First-principles data

According to r²SCAN, the (110) facet of Th-Mn-Ni compound ThMnNi4 [No. 65] (remark: on the Ni side of (110), next to Mn and Ni) has a r2SCAN dissociative adsorption energy of N2 (adjacent fragments) of -1.11 eV.